Simulation summary

crystal & space group & method & result \\
\hline
RbNdCr2O8 & P-3m1 & r2SCAN & DOS effective mass m$_{d}$* of the conduction band 3.6 m0; conduction-band effective DOS at 300 K 1.7e+20 cm^-3; E$_{CB2}$ − E$_{CB1}$ 0.00 eV; hole effective mass 4.3 m0; m$_{h}$* (DOS) 6.6 m0; hole effective density of states (Nv) at 300 K 4.3e+20 cm^-3 \\
RbNi(SeO$_{4}$)$_{2}$ & R-3, No. 148 & r²SCAN+U & DOS effective mass m$_{d}$* of the conduction band 9.2 m0; conduction-band effective DOS at 300 K 7e+20 cm^-3; splitting between the lowest CB and the next like-spin CB 1.94 eV; hole effective mass 13 m0; m$_{h}$* (DOS) 11 m0; hole effective density of states (Nv) at 300 K 8.8e+20 cm^-3 \\
C$_{18}$H$_{15}$Cl$_{6}$NO$_{5}$ & P1, No. 1 & r²SCAN+rVV10 & DOS effective mass m$_{d}$* of the conduction band 6.9 m0; conduction-band effective DOS at 300 K 4.5e+20 cm^-3; E$_{CB2}$ − E$_{CB1}$ 0.14 eV; hole effective mass 27 m0; m$_{h}$* (DOS) 16 m0; hole effective density of states (Nv) at 300 K 1.6e+21 cm^-3 \\
AgCdAsO$_{4}$ & Fdd2, No. 43 & r2SCAN & DOS effective mass m$_{d}$* of the conduction band 0.30 m0; conduction-band effective DOS at 300 K 4.1e+18 cm^-3; E$_{CB2}$ − E$_{CB1}$ 4.01 eV; hole effective mass 4.3 m0; m$_{h}$* (DOS) 11 m0; hole effective density of states (Nv) at 300 K 9.1e+20 cm^-3 \\
BaCuTiSe$_{3}$ & Cmcm, No. 63 & r2SCAN & DOS effective mass m$_{d}$* of the conduction band 1.5 m0; conduction-band effective DOS at 300 K 4.6e+19 cm^-3; splitting between the lowest CB and the next like-spin CB 0.27 eV; ΔE from CBM to opposite-spin CBM 0.52 eV; hole effective mass 2.9 m0; m$_{h}$* (DOS) 4.3 m0 \\
ZnCN$_{2}$ & I-42d, No. 122 & r2SCAN & DOS effective mass m$_{d}$* of the conduction band 0.77 m0; conduction-band effective DOS at 300 K 1.7e+19 cm^-3; E$_{CB2}$ − E$_{CB1}$ 0.83 eV; hole effective mass 2.2 m0; m$_{h}$* (DOS) 8.6 m0; hole effective density of states (Nv) at 300 K 6.3e+20 cm^-3 \\
NaTlTiCl$_{6}$ & P312, No. 149 & r²SCAN+rVV10 & DOS effective mass m$_{d}$* of the conduction band 6.8 m0; conduction-band effective DOS at 300 K 4.5e+20 cm^-3; E$_{CB2}$ − E$_{CB1}$ 0.02 eV; hole effective mass 0.76 m0; m$_{h}$* (DOS) 0.73 m0; hole effective density of states (Nv) at 300 K 1.6e+19 cm^-3 \\
CeZrV2O6 & R3 & r²SCAN+U & DOS effective mass m$_{d}$* of the conduction band 34 m0; conduction-band effective DOS at 300 K 4.9e+21 cm^-3; splitting between the lowest CB and the next like-spin CB 0.90 eV; m$_{h}$* (DOS) 34 m0; hole effective density of states (Nv) at 300 K 5e+21 cm^-3; splitting between the top valence band and the next same-spin band 0.30 eV \\
GeHF$_{5}$ & Cc, No. 9 & r²SCAN+rVV10 & DOS effective mass m$_{d}$* of the conduction band 0.80 m0; conduction-band effective DOS at 300 K 1.8e+19 cm^-3; E$_{CB2}$ − E$_{CB1}$ 1.79 eV; hole effective mass 16 m0; m$_{h}$* (DOS) 16 m0; hole effective density of states (Nv) at 300 K 1.6e+21 cm^-3 \\
Na$_{3}$LuCl$_{6}$ & R-3, No. 148 & r²SCAN+rVV10 & DOS effective mass m$_{d}$* of the conduction band 6.4 m0; conduction-band effective DOS at 300 K 4.1e+20 cm^-3; E$_{CB2}$ − E$_{CB1}$ 0.02 eV; hole effective mass 4.1 m0; m$_{h}$* (DOS) 3.9 m0; hole effective density of states (Nv) at 300 K 1.9e+20 cm^-3 \\
Zn3GeTe2F6 & C2 & r2SCAN & DOS effective mass m$_{d}$* of the conduction band 0.23 m0; conduction-band effective DOS at 300 K 2.7e+18 cm^-3; E$_{CB2}$ − E$_{CB1}$ 0.95 eV; hole effective mass 0.57 m0; m$_{h}$* (DOS) 2.1 m0; hole effective density of states (Nv) at 300 K 7.7e+19 cm^-3 \\
tetragonal BiAl₂S₄ (bismuth aluminum sulfide) & P4/nnc, tetragonal & r2SCAN & DOS effective mass m$_{d}$* of the conduction band 6.4 m0; conduction-band effective DOS at 300 K 4.1e+20 cm^-3; E$_{CB2}$ − E$_{CB1}$ 0.00 eV; hole effective mass 1.3 m0; m$_{h}$* (DOS) 2.2 m0; hole effective density of states (Nv) at 300 K 8.4e+19 cm^-3 \\
Ba(NO3)Cl & Pnma & r2SCAN & DOS effective mass m$_{d}$* of the conduction band 3.0 m0; conduction-band effective DOS at 300 K 1.3e+20 cm^-3; E$_{CB2}$ − E$_{CB1}$ 0.00 eV; hole effective mass 5.1 m0; m$_{h}$* (DOS) 6.8 m0; hole effective density of states (Nv) at 300 K 4.4e+20 cm^-3 \\
Ti$_{2}$ON$_{2}$ & P1, No. 1 & r2SCAN & DOS effective mass m$_{d}$* of the conduction band 0.99 m0; conduction-band effective DOS at 300 K 2.5e+19 cm^-3; E$_{CB2}$ − E$_{CB1}$ 0.57 eV; hole effective mass 1.6 m0; m$_{h}$* (DOS) 3.3 m0; hole effective density of states (Nv) at 300 K 1.5e+20 cm^-3 \\
CaAg$_{3}$Cl$_{6}$ & P-1, No. 2 & r²SCAN+rVV10 & DOS effective mass m$_{d}$* of the conduction band 8.4 m0; conduction-band effective DOS at 300 K 6.1e+20 cm^-3; splitting between the lowest CB and the next like-spin CB 3.39 eV; hole effective mass 7.0 m0; m$_{h}$* (DOS) 7.0 m0; hole effective density of states (Nv) at 300 K 4.6e+20 cm^-3 \\
GeSCl & Cm & r²SCAN+rVV10 & DOS effective mass m$_{d}$* of the conduction band 1.4 m0; conduction-band effective DOS at 300 K 4e+19 cm^-3; E$_{CB2}$ − E$_{CB1}$ 1.62 eV; hole effective mass 1.4 m0; m$_{h}$* (DOS) 2.4 m0; hole effective density of states (Nv) at 300 K 9.1e+19 cm^-3 \\